Simulation summary

Formula & Space group & Case & Theory & Remark & Result \\
\hline
zinc-blende GeSi & F-43m & Al on Si's site, ordered model, charge -1, no free-carrier scattering, 1e20 defects/cm³ & HSE06 (partly with r²SCAN force constants) + T-matrix and Boltzmann transport & the same calculation in r2SCAN missed its lab check on dopants that give free carriers; the change in the bonds probably reaches beyond the atoms calculated; the real, disordered material conducts heat much less well & mean phonon-defect scattering rate from the force-constant change alone (0.5 THz) 0.0027 ns⁻¹; mean phonon-defect scattering rate from the force-constant change alone (1 THz) 0.046 ns⁻¹; mean phonon-defect scattering rate from the force-constant change alone (1.5 THz) 0.28 ns⁻¹; mean phonon-defect scattering rate from the force-constant change alone (2 THz) 1.4 ns⁻¹; mean phonon-defect scattering rate from the force-constant change alone (3 THz) 33 ns⁻¹; mean phonon-defect scattering rate from the force-constant change alone (4 THz) 21 ns⁻¹ \\
CH$_3$NHCHCH$_2$(ads) on Co(0001) & - & - & r²SCAN+rVV10//rev-vdW-DF2 & the same calculation in rev-vdW-DF2 missed its lab check & adsorption energy (negative if bound) -1.63 eV; formation energy (against CH4(g), NH3(g) and H2(g)) 2.42 eV \\
quartz (SiO$_2$) & P3$_2$21 & N-on-O substitution neighboring a Ge-on-Si substitution, charge 0, spin 1/2, about C1 symmetry, nucleus: O with 2 Si at 1.61 Å, 2.67 Å from the atom with the most spin & PBEsol on HSE06 geometries & - & isotropic ¹⁷O hyperfine coupling a -1.02 MHz; axial ¹⁷O hyperfine coupling b (A∥ = a + 2b) -9.34 MHz; quadrupole coupling eQVzz/h of ¹⁷O -4.83 MHz; net spin on the atom (in its Voronoi cell) 0.054 electrons \\
bare α-Al2O3(0001) & - & recoil ejection of O from the surface, kick 25° from the outward normal at a random open azimuth to the O atom, which has 3 O-Al bonds to the surface and lies 0.14 Å below the highest atom, 1.37 nm² cell at 0 K & PBEsol on r²SCAN geometries & not checked against measurements & frozen-atom removal energy (to take neutral O far away with every atom frozen) 9.47 eV \\
gas-phase dissociative ionization e⁻ + NtBu → (CH3)2CN + CH3⁺ + 2 e⁻ & - & parent molecule: tert-butylnitrene & CCSD(T)//ωB97X-D3(BJ) & not checked against measurements & thermochemical threshold energy at 0 K 10.57 eV \\
amorphous multicomponent oxide with In, Ga and Zn cations in a mole ratio of 2:1:2 & - & O atom (neighbours Zn at 1.91 Å (which has 4 O), In at 2.14 Å (5 O), In at 2.21 Å (6 O), Zn at 2.24 Å (5 O)), defect-free, quenched sample 2 & HSE06 ΔSCF on r²SCAN geometries & not checked against measurements; a learned potential made the glass & core-level O 1s binding-energy shift (relative to its element's mean in the defect-free film) -0.47 eV \\
gaseous SnH3Cl & - & name: chlorotrihydridotin & ωB97M-V//ωB97X-D3(BJ) & not checked against measurements & vertical ionization energy 11.09 eV; adiabatic ionization energy 10.66 eV; adiabatic electron affinity 0.55 eV; anion vertical detachment energy 2.20 eV \\
Ir(111) with 3.9×10¹⁴ Br/cm² on its terrace & - & etch step *IrBr + *Br → IrBr2(g) (the Ir is an adatom, and takes Br from the terrace), 1.02 nm² cell & transition-state theory on rev-vdW-DF2//r²SCAN+rVV10 & not checked against measurements; its electronic state is in doubt; the products lie above the transition state & log10 of the rate constant of crossing the barrier in s⁻¹ (25 °C) 11.7; log10 of the rate constant of crossing the barrier in s⁻¹ (250 °C) 12.0; log10 of the rate constant of crossing the barrier in s⁻¹ (600 °C) 12.2 \\